NbS₂Se₂Sn in P3m1, point defect Ta_Nb, 1 out of 4 / MACE-MPA-0 (machine-learned potential) (remark: doubtful: it includes the strain energy of another functional's geometry) / energy of substitution -0.04 eV
ordered Ge₀.₁₂₅Si₀.₈₇₅ in R3, point defect As_Si (site 1 of 3), -1.5% (0001) biaxial strain ({111} of the parent cubic lattice), 1 out of 28 replaced / DFT (LDA) (remark: doubtful: it includes the strain energy of another functional's geometry) / energy of substitution 0.15 eV
AlAs₂Ga₂P in P3m1, point defect Sn_As (next to 4 Ga), 1 out of 8 / DFT (r2SCAN) / energy of substitution 1.92 eV
ordered SnS₀.₇₅Se₁.₂₅ in Pm, point defect Bi_S (site 1 of 3), 1 out of 6 / SevenNet-l3i5+D3(BJ) (machine-learned potential) / energy of substitution 1.10 eV